First-principles data

rev-vdW-DF2 gives HCO(a) → CH(a) + O(a) on Si-terminated Mo$_{3}$Si(110) predosed to a coverage of 11.1 C atoms/nm² (1.35 nm² cell) (remark: the layer has a lower arrangement that the search missed; the surface itself rearranges; counts from the reactant's rearranged layer; may include a further rebuilding of the surface) a C-O bond length in the transition state (breaking bond) of 2.19 angstrom, a ν$_{imag}$ of the transition state (magnitude, slab frozen) of 235 cm-1, a transition-state net Bader charge of the adsorbate of -2.11 e and a zero-point energy correction to the forward activation energy of -0.06 eV.

rev-vdW-DF2 gives HCHO* → CH$_{2}$* + O* on Mo(110) precovered with 6.2 I/nm² (1.12 nm² cell) a C-O bond length in the transition state (breaking bond) of 1.81 angstrom, a ν$_{imag}$ of the transition state (magnitude, slab frozen) of 503 cm-1, a transition-state net Bader charge of the adsorbate of -1.20 e and a zero-point energy correction to the forward activation energy of -0.10 eV.